| formula | symmetry | case | method | minimum Ba–N interatomic distance in charge state 0 [Å] | magnitude of the Ba displacement from its lattice site for defect charge 0 [Å] | minimum Ba–N interatomic distance in charge state -1 [Å] | magnitude of the Ba displacement from its lattice site for defect charge -1 [Å] |
|---|---|---|---|---|---|---|---|
| ordered Sc₀.₁₂₅Al₀.₈₇₅N | Cm | barium dopant on an aluminum site, chemically ordered alloy, 2a site, 4 N neighbors, mean bond length 1.91 Å | r²SCAN | 2.38 | 0.18 | 2.44 | 0.10 |